DFT results

Formula & Case & Method & Remark & Vertical level above valence band of β-Ga2O3 (charge -1 to 0) [eV] & Franck-Condon relaxation energy in charge state 0 after the vertical transition from -1 [eV] & Configuration-coordinate difference ΔQ between the 0 and -1 charge states [amu^½ Å] \\
\hline
H_i near the amorphous-SiO2/β-Ga2O3(-201) heterointerface & 1.5 Å into the amorphous SiO2 from interface 2, bonded to 1 O at charge +1, bonded to 1 Ga at charge -1 & HSE06 & one site in one model; a metastable level; the H stays a proton, with its electrons on the stack's own atoms; this method missed its lab check; includes rebonding & 0.62 & 2.28 & 9.7 \\